Calculated properties

Ag2HPO4 (No. 151) by r2SCAN → Ag 4d electron count per atom (filled states) 9.9, mean energy of the filled silver 4d states measured from the valence band edge -1.91 eV, H 1s electron count per atom (filled states) 0.4, mean energy of the filled hydrogen 1s states measured from the valence band edge -8.91 eV, P 3p electron count per atom (filled states) 1.1, mean energy of the filled phosphorus 3p states measured from the valence band edge -6.25 eV
GdRu3B2 (No. 191) by r2SCAN → Gd 5d electron count per atom (filled states) 2.0, occupied Gd 5d band center relative to the Fermi level -2.41 eV, Gd 4f electron count per atom (filled states) 7.1, occupied Gd 4f band center relative to the Fermi level -4.63 eV, Ru 4d electron count per atom (filled states) 7.2, occupied Ru 4d band center relative to the Fermi level -2.58 eV
La2RhPd3Si4 (No. 115) by r2SCAN → Pd 4d electron count per atom (filled states) 9.2, occupied Pd 4d band center relative to the Fermi level -4.18 eV, Si 3p electron count per atom (filled states) 2.8, occupied Si 3p band center relative to the Fermi level -3.41 eV
Rb3AcU2O9 (No. 164) by r2SCAN → Rb 4p electron count per atom (filled states) 5.9, mean energy of the filled rubidium 4p states measured from the valence band edge -9.36 eV, Ac 6d electron count per atom (filled states) 1.1, mean energy of the filled actinium 6d states measured from the valence band edge -2.40 eV, Ac 5f electron count per atom (filled states) 0.5, mean energy of the filled actinium 5f states measured from the valence band edge -1.97 eV
Mg2Au8Sn (Immm) by r2SCAN → Au 5d electron count per atom (filled states) 9.8, occupied Au 5d band center relative to the Fermi level -4.66 eV, Sn 5s electron count per atom (filled states) 1.6, occupied Sn 5s band center relative to the Fermi level -8.01 eV, Sn 5p electron count per atom (filled states) 3.1, occupied Sn 5p band center relative to the Fermi level -4.18 eV
Sc2MgSi2 (No. 127) by r2SCAN → Sc 3d electron count per atom (filled states) 2.0, occupied Sc 3d band center relative to the Fermi level -1.81 eV, Si 3p electron count per atom (filled states) 3.4, occupied Si 3p band center relative to the Fermi level -2.97 eV
Fe3Co4Al (No. 123) by r2SCAN → Fe 3d electron count per atom (filled states) 6.6, occupied Fe 3d band center relative to the Fermi level -3.38 eV, Co 3d electron count per atom (filled states) 7.8, occupied Co 3d band center relative to the Fermi level -2.56 eV, Al 3p electron count per atom (filled states) 2.8, occupied Al 3p band center relative to the Fermi level -4.03 eV
Ca2Pt4CuSi3 (No. 115) by r2SCAN → Pt 5d electron count per atom (filled states) 9.1, occupied Pt 5d band center relative to the Fermi level -4.17 eV, Cu 3d electron count per atom (filled states) 9.8, occupied Cu 3d band center relative to the Fermi level -2.80 eV, Si 3p electron count per atom (filled states) 3.1, occupied Si 3p band center relative to the Fermi level -4.10 eV
V2RuGa (F-43m) by r2SCAN → Ga 4p electron count per atom (filled states) 2.6, occupied Ga 4p band center relative to the Fermi level -3.43 eV
Cu2SbF8 (C2/m) by r2SCAN+U → F 2p electron count per atom (filled states) 5.6, occupied F 2p band center relative to the Fermi level -6.15 eV
C6H14Mo2N2O8S4Zn (P21) by r2SCAN+rVV10 → S 3p electron count per atom (filled states) 4.5, mean energy of the filled sulfur 3p states measured from the valence band edge -1.90 eV
GaRhO4 (P21/c) by r2SCAN → Ga 4s electron count per atom (filled states) 0.5, occupied Ga 4s band center relative to the Fermi level -6.07 eV, Ga 4p electron count per atom (filled states) 0.7, occupied Ga 4p band center relative to the Fermi level -4.30 eV, Rh 4d electron count per atom (filled states) 6.7, occupied Rh 4d band center relative to the Fermi level -3.80 eV
Ba3Sr9Al4O16F4 (No. 89) by r2SCAN → Ba 5p electron count per atom (filled states) 5.9, mean energy of the filled barium 5p states measured from the valence band edge -10.87 eV, Al 3p electron count per atom (filled states) 0.7, mean energy of the filled aluminum 3p states measured from the valence band edge -2.53 eV, O 2p electron count per atom (filled states) 5.3, mean energy of the filled oxygen 2p states measured from the valence band edge -1.57 eV
La8CuSn2 (No. 12) by r2SCAN → Sn 5s electron count per atom (filled states) 1.3, occupied Sn 5s band center relative to the Fermi level -7.21 eV, Sn 5p electron count per atom (filled states) 2.8, occupied Sn 5p band center relative to the Fermi level -1.99 eV
CsKPtSe2 (Imm2) by r2SCAN+rVV10 → Cs 5p electron count per atom (filled states) 6.0, mean energy of the filled cesium 5p states measured from the valence band edge -8.84 eV, K 3p electron count per atom (filled states) 6.0, mean energy of the filled potassium 3p states measured from the valence band edge -14.66 eV, Pt 5d electron count per atom (filled states) 8.8, mean energy of the filled platinum 5d states measured from the valence band edge -2.60 eV
Ca2BiVO6 (Cmc21) by r2SCAN → Bi 6s electron count per atom (filled states) 1.7, mean energy of the filled bismuth 6s states measured from the valence band edge -7.88 eV, Bi 6p electron count per atom (filled states) 1.4, mean energy of the filled bismuth 6p states measured from the valence band edge -3.16 eV, V 3d electron count per atom (filled states) 3.0, mean energy of the filled vanadium 3d states measured from the valence band edge -3.79 eV
Gd3Y13O24 (No. 1) by r2SCAN → O 2p electron count per atom (filled states) 4.9, mean energy of the filled oxygen 2p states measured from the valence band edge -1.45 eV
Sc6GeSi2Se3 (C2/m) by r2SCAN → Sc 3d electron count per atom (filled states) 1.8, occupied Sc 3d band center relative to the Fermi level -2.31 eV, Ge 4s electron count per atom (filled states) 1.5, occupied Ge 4s band center relative to the Fermi level -8.19 eV, Ge 4p electron count per atom (filled states) 3.4, occupied Ge 4p band center relative to the Fermi level -1.67 eV
CaPd2Ga3 (No. 191) by r2SCAN → Pd 4d electron count per atom (filled states) 9.3, occupied Pd 4d band center relative to the Fermi level -3.44 eV, Ga 4s electron count per atom (filled states) 1.1, occupied Ga 4s band center relative to the Fermi level -6.93 eV, Ga 4p electron count per atom (filled states) 2.4, occupied Ga 4p band center relative to the Fermi level -3.41 eV
Sc3Zr3RhTe2 (No. 189) by r2SCAN → Te 5s electron count per atom (filled states) 1.7, occupied Te 5s band center relative to the Fermi level -12.75 eV, Te 5p electron count per atom (filled states) 4.4, occupied Te 5p band center relative to the Fermi level -4.63 eV
Nb3V(PO4)6 (P1) by r2SCAN+U → O 2p electron count per atom (filled states) 5.0, mean energy of the filled oxygen 2p states measured from the valence band edge -4.84 eV
CeCu4Al8 (I4/mmm) by r2SCAN → Ce 5d electron count per atom (filled states) 2.9, occupied Ce 5d band center relative to the Fermi level -2.91 eV, Ce 4f electron count per atom (filled states) 1.1, occupied Ce 4f band center relative to the Fermi level -0.35 eV, Cu 3d electron count per atom (filled states) 9.7, occupied Cu 3d band center relative to the Fermi level -4.25 eV
TiGeO3 (No. 87) by r2SCAN+U+rVV10 → O 2p electron count per atom (filled states) 4.9, mean energy of the filled oxygen 2p states measured from the valence band edge -3.40 eV
PtSe2 (No. 166) by r2SCAN+rVV10 → Pt 5d electron count per atom (filled states) 8.4, mean energy of the filled platinum 5d states measured from the valence band edge -4.13 eV, Se 4p electron count per atom (filled states) 4.3, mean energy of the filled selenium 4p states measured from the valence band edge -3.47 eV